Calculated properties

monoclinic ZrO2 (space group P21/c), vacancy on O's site, threefold O site, neutral, 1e20 defects/cm³, 300 K, relaxation-time approximation
functional: r2SCAN + T-matrix and Boltzmann transport
remark: this method missed its lab check; the change in the bonds probably reaches beyond the atoms calculated; the host's anharmonic force constants fit less well than usual; a lower structure may have been missed; this charge state may not be the stable one
upper cutoff frequency for 50% of the cumulative phonon thermal conductivity: 2.8 THz
phonon MFP at 50% thermal conductivity accumulation: 23 nm

PH3 adsorbed on bare monoclinic WO3(001), coverage 0.92 per nm², intact
functional: r2SCAN+rVV10
remark: not checked against measurements
adsorption energy (negative if bound): -0.90 eV